Computed values

Within HSE06@PBE, the (110) surface of rutile SnO2 (P42/mnm) (10.1 Å film) is found to have a conduction band minimum below the vacuum level of 6.31 eV. As measured, SnO2 (rutile, P42/mnm) has an electron affinity of 4.5 eV (approximate, from conduction band minimum versus vacuum).